Simulation summary

AgAlSiO4 (space group I-4) by DFT-LDA (remark: doubtful: it includes the strain energy of another functional's geometry) -> heat of formation -2.6 eV per atom
Pb2Cd2SnS5 (space group I4mm) by r2SCAN meta-GGA -> heat of formation -0.6 eV per atom